Computed values

crystal, system, functional, remark, result
clean stepped Si(001)-2×1 with rebonded SB steps, "reaction AsH3(g) → AsH2* + H* (dissociative adsorption) at two neighbouring rebonded atoms at a step's foot (bare Si and bare Si), 4.73 nm² cell", transition-state theory on r²SCAN+rVV10, "this method missed its lab check on barriers; the steps were kept buckled, though a level form with spins is lower in some methods", log10(k/s⁻¹) from the adsorbed state at 1000 °C 11.9
"Si0.5Ge0.5(100), with OH on each dimer's Si and H on its Ge, on alternate sides of the row", "etch step (*Ge)(*GeH)(*Si)Si(OH) + H2O(g) + H2O(g) → (*GeH)(*Si)Si(OH)2 + *GeH + H2O(g) (H2O breaking the Si-Ge back bond, with a second H2O as the proton's relay), at the Si that starts bonded to O at 1.66, Si at 2.36, Ge at 2.39 and Ge at 2.47 Å, whose 2.39 Å bond breaks, 1.22 nm² cell", transition-state theory on rev-vdW-DF2//r²SCAN+rVV10, r2SCAN+rVV10 missed its lab check on barriers; a higher saddle may lie on the way; a lower path may exist; one random arrangement of the alloy, log10(k/s⁻¹) for barrier crossing from the adsorbed state at 25 °C -14.7; log10(k/s⁻¹) for barrier crossing from the adsorbed state at 250 °C -3.7; log10(k/s⁻¹) for barrier crossing from the adsorbed state at 600 °C 2.1
α-cristobalite SiO2(101) surface with a single-silanol density of 4.9 nm⁻², "reaction O-Mo(NtBu)2(NMe2)* + NH3 → O-Mo(NtBu)2(NH2)* + HNMe2 (co-reactant's ligand exchange; following O-H* + Mo(NtBu)2(NMe2)2 → O-Mo(NtBu)2(NMe2)* + HNMe2; the grafted Mo is bonded to one O of the surface), 1.63 nm² cell", transition-state theory on HSE06-D3(BJ)//r²SCAN+rVV10, r2SCAN+rVV10 missed its lab check on barriers; a higher saddle may lie on the way; a lower path may exist, log10(k/s⁻¹) from the adsorbed state at 300 °C 2.3; log10(k/s⁻¹) from the adsorbed state at 400 °C 3.7